Calculated properties

With DFT-r2SCAN, we obtain for polar o-Hf0.5Zr0.5O2 with 6.25% of the cations replaced by Sc and 1.56% of the O sites left vacant as compensation (single-domain (001) epitaxial film at 0% in-plane biaxial strain, single Hf15Zr15Sc2O63 SQS, 1 ∥ long axis, 3 ∥ polarization defined relative to the fluorite phase) (remark: not checked against measurements) a piezoelectric stress coefficient e33 of -1.18 C/m², a piezoelectric stress coefficient e31 of -1.57 C/m², a piezoelectric stress coefficient e32 of -1.50 C/m², a piezoelectric stress coefficient e15 of -0.25 C/m² and a piezoelectric stress coefficient e24 of 0.66 C/m².
With DFT-PBEsol, we obtain for ZrO2 (polar orthorhombic, No. 29) doped with Mg and Ta on 3.12% and 6.25% of the cation sites respectively (0 GPa, Zr29Ta2MgO64 quasirandom supercell, single configuration, single domain, 1-axis on the long axis, 3-axis on the polarization vector as defined from cubic fluorite) (remark: not checked against measurements) a piezoelectric stress coefficient e33 of -1.57 C/m², a piezoelectric stress coefficient e31 of -1.73 C/m², a piezoelectric stress coefficient e32 of -1.79 C/m², a piezoelectric stress coefficient e15 of -0.28 C/m² and a piezoelectric stress coefficient e24 of 0.78 C/m².